[HSE06] O on C's site with added H near the interface of nitrided SiO2 on the polar faces of 4H-SiC, 6.8 Å into the 4H-SiC from interface 1, the Si face, (0001), of 4H-SiC against nitrided SiO2 (remark: one site in one model; this method missed its lab check): isotropic Si-29 hyperfine coupling of the atom with the most spin (charge state +2) = 0.0 MHz
[HSE06] Si vacancy near the interface of HfO2/SiO2 on (001)-oriented Si, 1.7 Å into the Si from interface 1, the upper (001) face of Si against SiO2, at a site bonded to 4 Si (remark: one site in one model; this method missed its lab check): isotropic Si-29 hyperfine coupling of the atom with the most spin (charge state -1) = -446.5 MHz
[HSE06] an N vacancy with added H near the interface of Si3N4 on the polar faces of GaN, 3.4 Å into the amorphous Si3N4 from interface 1, the Ga face, (0001), of GaN against Si3N4 (remark: one site in one model; the passivant doesn't stay bonded at the defect; its depth differs with its charge; this method missed its lab check): isotropic Si-29 hyperfine coupling of the atom with the most spin (charge state +1) = -873.2 MHz
[HSE06] oxygen vacancy near the a-La2O3/a-SiO2 interface, 0.1 Å into the amorphous SiO2 from interface 2, at a site bonded to 2 La + 1 Si (remark: one site in one model; this method missed its lab check): isotropic Si-29 hyperfine coupling of the atom with the most spin (charge state +1) = -822.1 MHz